Calculated properties

| Formula | Space group | System | Method | Electronic permittivity | measured |
|---|---|---|---|---|---|
| rock-salt LiCl | - | - | HSEsol | 2.91 | electronic permittivity = 2.68 |
| CuSO₄ | Pnma | - | DFT-PBE | 7.08 | - |
| Na₂SO₄-V | - | single point on the r2SCAN geometry | r²SCAN with independent particles and r²SCAN's gap | 2.40 | - |
| BaY₂CuO₅ | Pnma | - | DFT-PBEsol | 6.84 | - |